Calculated properties

## CsAsO3 (Pmmn)
HSE06 results
computed band gap: 4.7 eV

## VRuGa (I4mm)
HSE06 results
computed band gap: 0.0 eV

## Hf2ZrN2 (R3m)
PBEsol results
density of states within about 0.2 eV of the Fermi level: 0.686 states/eV per atom
shear modulus (Hill average): 43.13 GPa
Young's modulus (Hill average): 120.8 GPa
elastic constant C11: 354.2 GPa
elastic constant C12: 97.05 GPa
elastic constant C13: 134.4 GPa

## KZn2BO3Cl2 (R32), +0.75% biaxial strain in the (0001) plane
PBEsol results
computed smallest direct gap: 4.190 eV

## Y2ZrIn2 (Immm, No. 71)
HSEsol results
density of states within about 0.2 eV of the Fermi level: 0.849 states/eV per atom

## AuAl (P63/mmc, No. 194), in the AuSn lattice
OFR2 results
density of states within about 0.2 eV of the Fermi level: 0.521 states/eV per atom
mean Fermi velocity: 8.404 10⁵ m/s

## TiPd2In (P4/mmm, No. 123)
PBEsol results
volume: 16 Å³ per atom

## Na2ZnSnSe3S (Cm, No. 8)
HSE06 results
remark: doubtful: it includes the strain energy of another functional's geometry
energy of mixing from Na2ZnSnS4 and Na2ZnSnSe4 in the I-42m structure: 2.482 meV/atom